Simulation summary

When Cd<sub>2</sub>CrAl<sub>3</sub>O<sub>8</sub> (space group R-3m) (sheared by +3.38% between the [11-20] and [0001] axes) is calculated with DFT (PBEsol), the magnetization M is 0.21 μB/atom.
We ran DFT (PBEsol) on 36H-SiC ((0001)-plane biaxial strain: -0.5%) and found that its lowest ω<sub>opt</sub>(Γ) (< 0 if imaginary) is 25.77 cm-1, its mean high-frequency relative permittivity is 7.160, its long-wavelength index of refraction (isotropic average) is 2.676 and its linear birefringence (e-ray index minus o-ray index) is 0.056. In experiments on unstrained SiC (3C, F-43m), the electronic permittivity is 6.52. In experiments on unstrained SiC (6H, P63mc), the refractive index is 2.77. In experiments on unstrained SiC (moissanite, P63mc), the size of the birefringence is 0.043 (synthetic).
We ran MACE-MPA-0 (machine-learned potential) on YOs<sub>3</sub>B<sub>2</sub> (space group P6/mmm) and found that its cell volume per atom is 13.5 Å³/atom.
When pyrite-type PtP<sub>2</sub> is calculated with PET-OMat-S (machine-learned potential), the formation energy from the elements is -0.70 eV atom⁻¹.
We ran hybrid DFT (HSE06) on UIr<sub>2</sub>Ge<sub>2</sub> (space group I4/mmm) ((001)-plane biaxial strain: +1%) (remark: not the ground state; doubtful) and found that its strain energy is 3.442 meV atom⁻¹ and its mean biaxial stress (tension positive) is 2.958 GPa.
When CuNCO (space group P2<sub>1</sub>/m) is calculated with GLLB-SC, the computed band gap is 5.28 eV.
We ran PBEsol+D3(BJ) on LaAlSe<sub>2</sub> (space group Cm) (remark: doubtful: the gap is so narrow that the bands may be crossed or inverted) and found that its computed band gap is 0.14 eV.
When Ba<sub>4</sub>Pt (space group Pm-3m) is calculated with HISS, the ν (Hill average) is 0.249, the longitudinal sound speed in the polycrystalline material is 2.566 km/s, the transverse acoustic velocity v<sub>T</sub> in polycrystalline form is 1.483 km/s and the Θ<sub>D</sub> (elastic) is 130.3 K.
When BaBiPO<sub>6</sub> (space group P312) is calculated with DFT (r2SCAN), the bulk modulus B<sub>0</sub> is 104 GPa.
When Ag2ZnSnSTe3 (space group #8) is calculated with DFT (PBEsol), the lowest ω<sub>opt</sub>(Γ) (< 0 if imaginary) is 31.89 cm-1, the optical reflectivity at a wavelength of 589 nm is 29.22 %, the refractive index at 589 nm is 3.144, the Im(ñ) at 589 nm is 0.772, the refractive index at 193 nm is 1.461 and the Im(ñ) at 193 nm is 2.082.
When ZnHg<sub>3</sub>Te<sub>4</sub> (space group Amm2) is calculated with DFT (r2SCAN), the formation energy from the elements is -0.27 eV atom⁻¹.
When GaAl<sub>5</sub>P<sub>4</sub>Sb<sub>2</sub> (space group Cm) is calculated with DFT (LDA) (remark: doubtful), the conduction-band effective mass is 0.34 m_e.